orthorhombic SiCO4 (Cmmm), at 4 GPa | HSE06@PBE | theoretical min. direct gap 4.276 eV